DFT results

PBEsol run on F at the Σ3 (111)[1-10] symmetric tilt grain boundary in bcc Mo, one solute atom per 0.69 nm² (remark: the same calculation in r2SCAN missed its lab check) finished: segregation energy from a substitutional site in bulk Mo (negative if bound) (most stable site) = -2.26 eV